First-principles data

O6PbRhRu (P312, No. 149), P = 8 GPa by HSE06 => maximum local spin moment 1.739 μB
CNb2Sb MAX phase by optB88-vdW (remark: without LO-TO splitting) => highest phonon wavenumber at q = 0 (without LO–TO splitting) 580 cm^-1